Crystal	Symmetry	System	Functional	Result
aluminum antimonide	F4̄3m	primary Al recoil, primary knock-on atom with 4 bonds to Sb, initial kinetic energy 15.7 eV, directed along [1 1 0.17], 28° from head-on with a bonded neighbor, aimed 0.5 Å wide of the Al atom 4.3 Å ahead, one 144-atom simulation at 0 K	r2SCAN molecular dynamics	kinetic energy of the struck atom (at 36 fs) 8.53 eV; kinetic energy of the struck atom (at 53.74 fs) 3.54 eV; kinetic energy of the struck atom (at 81.68 fs) 2.83 eV; kinetic energy of the struck atom (at 122.09 fs) 1.29 eV; kinetic energy of the struck atom (at 182.39 fs) 0.33 eV; kinetic energy of the struck atom (at 273.4 fs) 0.08 eV
antimony tritelluride	-	primary Sb recoil, tetradymite structure, recoiling atom with 6 Te bonds, 140-atom supercell, 0 K, at the r2SCAN+rVV10 lattice, PKA moving along [-0.38 -0.62 1 0.15], 31° from the nearest bond, trajectory line 1.5 Å from the Te atom 2.6 Å ahead, single trajectory, PKA energy 7.57 eV	r2SCAN molecular dynamics	kinetic energy of the struck atom (at 80.4 fs) 0.74 eV; kinetic energy of the struck atom (at 116.24 fs) 0.42 eV; kinetic energy of the struck atom (at 176.24 fs) 0.23 eV; kinetic energy of the struck atom (at 258.74 fs) 0.27 eV; kinetic energy of the struck atom (at 386.24 fs) 0.25 eV; kinetic energy of the struck atom (at 573.74 fs) 0.12 eV